At the WC level, MoHfSi (P-62m) shows a DOS near EF (about ±0.2 eV) of 1.020 states/eV per atom.
According to DFT (r2SCAN), IrNiRh4Zr2 (Cmmm) has a crystallographic density Dx of 11.75 g cm⁻³, a mean distance to the closest neighbouring atom of 2.742 Å, a lattice parameter along the a axis of 7.711 Å, a unit-cell edge length b of 7.880 Å, a unit-cell parameter c of 3.931 Å and an average distance from the Ir site to its 12 nearest neighbors of 2.771 Å.
At the DD-PBE0 level, SnGe5N8 (F-43m) (on the lattice of SnSi5N8) shows a calculated direct gap Eg,dir of 4.430 eV.
According to MGGAC, ordered Sn0.5Ge0.5O (Pc) has a calculated direct gap Eg,dir of 2.640 eV.